1. 4H-SiC (space group P63mc), Sc on Si's site next to interstitial C, 4H polytype, charge +1, on the Si site with 4 C at 1.88 to 1.89 Å and the C site with 4 Si at 1.89 Å: DFT-r2SCAN (remark: such values missed their lab check) ΔE$_B$(C 1s) w.r.t. perfect bulk (initial-state approx., 1 atom, 1.1 Å from defect center) 2.16 eV, ΔE$_B$(C 1s) w.r.t. perfect bulk (initial-state approx., 1 atom, 1.8 Å from defect center) 1.91 eV, C 1s core-electron binding energy shift ΔCEBE referenced to defect-free bulk (initial-state model, mean of 2 atoms at a distance of 2.2 Å from the defect centre) -0.45 eV, ΔE$_B$(C 1s) w.r.t. perfect bulk (initial-state approx., 1 atom, 2.6 Å from defect center) -0.41 eV, C 1s core-electron binding energy shift ΔCEBE referenced to defect-free bulk (initial-state model, mean of 2 atoms at a distance of 3.3 Å from the defect centre) 0.42 eV, ΔE$_B$(C 1s) w.r.t. perfect bulk (initial-state approx., 1 atom, 3.5 Å from defect center) 1.14 eV